Computed values

Within r2SCAN+rVV10//rev-vdW-DF2, H elimination from the CH3CH(CH2)CH3 ligand of Ru(CH3CH(CH2)CH3)Cl(CO)3* to give Ru(CH3C(CH2)CH3)Cl(CO)3* and H* on Al-terminated RuAl(100) (remark: this method puts whole depositions too far uphill) is found to have a ΔE_rxn (species adsorbed separately) of 0.55 eV. Within LDA on r2SCAN+rVV10 geometries, an isolated slab with 6 metal-atom layers built from bulk ferroelectric Pca21 Hf0.5Zr0.5O2 in the (001) orientation (polar axis c, Hf and Zr in alternate planes, 1×2 cell, with 1 × (OH⁻ added on the positive face and H⁺ added on the negative face) per 53 Å² cell) (remark: not checked against measurements; includes the effect of the field from its faces' net charge) is found to have a slab energy in excess of the bulk crystal and free H2O at 0 K, divided by the total area of both surfaces of 1.629 J m⁻² and an excess energy over the bulk monoclinic (P21/c) polymorph and free H2O molecules at 0 K of 491.9 meV per cation. An unsupported (100) film with a thickness of 0.43 nm, made of AlMo3 [Pm-3n, cubic] (3 atomic layers, both faces Al/Mo-terminated, 300 K, current along the more conductive in-plane <100> axis) was studied in RPBE on rescaled r2SCAN geometries (remark: not checked against measurements; functionals differ widely on its moments), where its G_ball/W (ΔE_F = -0.2 eV) equals 5.65 G₀/nm, its G_ball/W (ΔE_F = -0.1 eV) equals 4.54 G₀/nm, its G_ball/W (ΔE_F = +0.1 eV) equals 4.73 G₀/nm and its G_ball/W (ΔE_F = +0.2 eV) equals 3.99 G₀/nm. An In atom (bonded to 6 O; 3.39 Å from the defect) at an O vacancy holding one H (charge +1; as H on metal; the missing O was bonded to 2 Ga and 1 Zn; nearest metals Ga at 1.8 Å, Zn at 2.0 Å, Ga at 2.8 Å, In at 2.9 Å and In at 3.4 Å) in amorphous form of InGaZnO4 was studied in HSE06 on r2SCAN geometries (remark: such values missed their lab check, which had only other elements; a learned potential made the glass; includes a lasting rearrangement of the glass), where its ¹¹⁵In quadrupolar coupling constant C_Q equals -348 MHz.